DFT results

* YIrF6 [R-3]: DFT (r2SCAN) principal EFG component V_zz at the Ir site 1.42 ×10²¹ V/m², electric field gradient asymmetry η at the iridium nucleus 0.00, unsigned quadrupole coupling constant (QCC) of Ir 28.1 MHz, maximum iridium nuclear quadrupole resonance (NQR) frequency 14.0 MHz
* moschelite (mercurous iodide) [I4/mmm, #139]: r²SCAN+rVV10 principal EFG component V_zz at the Hg site -47.5 ×10²¹ V/m², electric field gradient asymmetry η at the mercury nucleus 0.00, unsigned quadrupole coupling constant (QCC) of Hg 445 MHz, maximum mercury nuclear quadrupole resonance (NQR) frequency 222 MHz
* BaAu2In [Pnma]: DFT (r2SCAN) principal EFG component V_zz at the Au site 28.4 ×10²¹ V/m², electric field gradient asymmetry η at the gold nucleus 0.97
* NiRh3Ir3 [P63/m]: DFT (r2SCAN) principal EFG component V_zz at the Ir site -0.75 ×10²¹ V/m², electric field gradient asymmetry η at the iridium nucleus 0.47, unsigned quadrupole coupling constant (QCC) of Ir 14.9 MHz, maximum iridium nuclear quadrupole resonance (NQR) frequency 7.70 MHz
* Au1 N1 Nb2 V1 [P4/mmm, #123]: DFT (r2SCAN) principal EFG component V_zz at the Au site -9.05 ×10²¹ V/m², electric field gradient asymmetry η at the gold nucleus 0.00, unsigned quadrupole coupling constant (QCC) of Au 120 MHz, maximum gold nuclear quadrupole resonance (NQR) frequency 59.8 MHz
* Ca3 Cu1 Ir1 O6 [C2/c, #15]: DFT (r2SCAN) principal EFG component V_zz at the Ir site -27.1 ×10²¹ V/m², electric field gradient asymmetry η at the iridium nucleus 0.50
* RbHgAsSe3 [P21/m]: r²SCAN+rVV10 principal EFG component V_zz at the Hg site 15.8 ×10²¹ V/m², electric field gradient asymmetry η at the mercury nucleus 0.81
* Ag1 Au2 Ta1 [R3m, #160]: DFT (r2SCAN) principal EFG component V_zz at the Ag site -0.03 ×10²¹ V/m²
* Al3 Pt1 Sc3 Si2 [P6̄2m, #189]: DFT (r2SCAN) principal EFG component V_zz at the Pt site -2.64 ×10²¹ V/m², electric field gradient asymmetry η at the platinum nucleus 0.00
* BaLaAuSe3 [P21/m]: r²SCAN+rVV10 principal EFG component V_zz at the Au site 11.0 ×10²¹ V/m², electric field gradient asymmetry η at the gold nucleus 0.21, unsigned quadrupole coupling constant (QCC) of Au 146 MHz, maximum gold nuclear quadrupole resonance (NQR) frequency 73.6 MHz
* Ca1 Pt1 Zn1 [P6₃/mmc, #194]: DFT (r2SCAN) principal EFG component V_zz at the Pt site 17.4 ×10²¹ V/m², electric field gradient asymmetry η at the platinum nucleus 0.00
* Au1 Cs1 Te3 Th1 [Cmcm, #63]: r²SCAN+rVV10 principal EFG component V_zz at the Au site -3.81 ×10²¹ V/m², electric field gradient asymmetry η at the gold nucleus 0.04
* Ba3 Ir1 Mg1 O9 Ru1 [P3̄m1, #164]: DFT (r2SCAN) principal EFG component V_zz at the Ir site -13.7 ×10²¹ V/m², electric field gradient asymmetry η at the iridium nucleus 0.28
* MoPt12Zn3 [P4/mmm]: DFT (r2SCAN) principal EFG component V_zz at the Mo site 0.78 ×10²¹ V/m², unsigned quadrupole coupling constant (QCC) of Mo 0.415 MHz, maximum molybdenum nuclear quadrupole resonance (NQR) frequency 0.124 MHz
* Mg6 Sr1 Y5 [Immm, #71]: DFT (r2SCAN) principal EFG component V_zz at the Sr site 0.82 ×10²¹ V/m², electric field gradient asymmetry η at the strontium nucleus 0.74, unsigned quadrupole coupling constant (QCC) of Sr 6.05 MHz, maximum strontium nuclear quadrupole resonance (NQR) frequency 0.962 MHz
* Pt4 Sc1 Ta1 [C2/m, #12]: DFT (r2SCAN) principal EFG component V_zz at the Ta site -6.66 ×10²¹ V/m², electric field gradient asymmetry η at the tantalum nucleus 0.15